{"formula": "Cr3NiSb4", "sg": "P-3m1", "xc": "r2SCAN", "interband ε2 at 0.5 eV": 43, "interband ε2 at 0.75 eV": 39, "interband ε2 at 1 eV": 27, "interband ε2 at 1.25 eV": 21, "interband ε2 at 1.5 eV": 22, "interband ε2 at 2 eV": 17}
{"formula": "Zr3RhIr2Zn3", "sg": "P-62m", "xc": "r2SCAN", "interband ε2 at 0.5 eV": 99, "interband ε2 at 0.75 eV": 40, "interband ε2 at 1 eV": 38, "interband ε2 at 1.25 eV": 25, "interband ε2 at 1.5 eV": 20, "interband ε2 at 2 eV": 16}
{"formula": "Mg6Pt2Au", "sg": "Immm", "xc": "r2SCAN", "interband ε2 at 0.5 eV": 18, "interband ε2 at 0.75 eV": 16, "interband ε2 at 1 eV": 17, "interband ε2 at 1.25 eV": 45, "interband ε2 at 1.5 eV": 30, "interband ε2 at 2 eV": 16}
{"formula": "GaAl5", "sg": "Cmmm", "xc": "r2SCAN", "interband ε2 at 0.5 eV": 191, "interband ε2 at 0.75 eV": 80, "interband ε2 at 1 eV": 36, "interband ε2 at 1.25 eV": 22, "interband ε2 at 1.5 eV": 25, "interband ε2 at 2 eV": 32}
{"formula": "LaMg2Zn4", "sg": "I4/mmm", "xc": "r2SCAN", "interband ε2 at 0.5 eV": 66, "interband ε2 at 0.75 eV": 59, "interband ε2 at 1 eV": 47, "interband ε2 at 1.25 eV": 43, "interband ε2 at 1.5 eV": 47, "interband ε2 at 2 eV": 32}
{"formula": "MgHfPt2", "sg": "Fm-3m", "xc": "r2SCAN", "interband ε2 at 3 eV": 7.0, "interband ε2 at 5 eV": 9.2}
{"formula": "Au12In3Ga", "sg": "P4/mmm", "xc": "r2SCAN", "interband ε2 at 0.5 eV": 56, "interband ε2 at 0.75 eV": 17, "interband ε2 at 1 eV": 14, "interband ε2 at 1.25 eV": 13, "interband ε2 at 1.5 eV": 13, "interband ε2 at 2 eV": 11}
{"formula": "Ti4Ni2O", "sg": "Fd-3m", "xc": "r2SCAN", "interband ε2 at 0.5 eV": 56, "interband ε2 at 0.75 eV": 40, "interband ε2 at 1 eV": 34, "interband ε2 at 1.25 eV": 30, "interband ε2 at 1.5 eV": 22, "interband ε2 at 2 eV": 19}
{"formula": "NiPtCu6", "sg": "P4/mmm", "xc": "r2SCAN", "interband ε2 at 3 eV": 9.6, "interband ε2 at 5 eV": 5.2}
{"formula": "MgZrPt2", "sg": "Fm-3m", "xc": "r2SCAN", "interband ε2 at 0.5 eV": 92, "interband ε2 at 0.75 eV": 38, "interband ε2 at 1 eV": 12, "interband ε2 at 1.25 eV": 6.8, "interband ε2 at 1.5 eV": 5.2, "interband ε2 at 2 eV": 5.7}
{"formula": "Ba3Rh2Sn3", "sg": "Cmcm", "xc": "r2SCAN", "interband ε2 at 0.5 eV": 53, "interband ε2 at 0.75 eV": 37, "interband ε2 at 1 eV": 23, "interband ε2 at 1.25 eV": 17, "interband ε2 at 1.5 eV": 14, "interband ε2 at 2 eV": 12}
{"formula": "La2AlSn2", "sg": "C2/m", "xc": "r2SCAN", "interband ε2 at 0.5 eV": 45, "interband ε2 at 0.75 eV": 28, "interband ε2 at 1 eV": 24, "interband ε2 at 1.25 eV": 23, "interband ε2 at 1.5 eV": 20, "interband ε2 at 2 eV": 19}
{"formula": "Fe3Rh2", "sg": "I4/mmm", "xc": "r2SCAN", "interband ε2 at 3 eV": 21, "interband ε2 at 5 eV": 7.0}
{"formula": "Mg7Pt2Au2", "sg": "Imm2", "xc": "r2SCAN", "interband ε2 at 0.5 eV": 111, "interband ε2 at 0.75 eV": 73, "interband ε2 at 1 eV": 45, "interband ε2 at 1.25 eV": 30, "interband ε2 at 1.5 eV": 19, "interband ε2 at 2 eV": 12}
{"formula": "Sb2Se", "sg": "P2/m", "xc": "r2SCAN+rVV10", "interband ε2 at 3 eV": 9.8, "interband ε2 at 5 eV": 2.3}
{"formula": "Pd5AuBi2", "sg": "Pmma", "xc": "r2SCAN", "interband ε2 at 0.5 eV": 75, "interband ε2 at 0.75 eV": 44, "interband ε2 at 1 eV": 31, "interband ε2 at 1.25 eV": 25, "interband ε2 at 1.5 eV": 23, "interband ε2 at 2 eV": 18}